PBEsol on r2SCAN geometries run on reconstructed bare monoclinic HfO2(001) with O then replaced by 2 Cl at 5.7 per nm², recoil ejection of HfCl4 from the surface, HfCl4 kicked as a unit along the outward surface normal, shared ligands included, bound by 2 Hf-O and 3 Cl-Hf bonds, Hf 2.26 Å below the topmost atom, 1.06 nm² supercell, T = 0 K (remark: not checked against measurements) finished: frozen-atom removal energy (to take neutral HfCl4 far away with every atom frozen) = 8.26 eV
HSE06 on r2SCAN geometries run on Si0.5Ge0.5(100)(2×1) with one H at each end of every dimer, after taking up 2.4 × 10¹⁴ HF/cm², recoil ejection of H from the surface, H bonded to 1 surface Ge atom and 1.66 Å lower than the highest atom, initial velocity along the outward normal, 1.22 nm² supercell, T = 0 K (remark: not checked against measurements) finished: frozen-atom removal energy (to take neutral H far away with every atom frozen) = 3.17 eV
r2SCAN+rVV10 on r2SCAN geometries run on Si(110):H (1 H per top Si) + 0.8 HF/nm², recoil ejection of H from the surface, H bonded to 1 surface Si atom and 1.14 Å lower than the highest atom, initial velocity along the outward normal, 1.25 nm² supercell, T = 0 K (remark: the same calculation in r2SCAN missed its lab check on differences between elements' cohesive energies) finished: frozen-atom removal energy (to take neutral H far away with every atom frozen) = 3.71 eV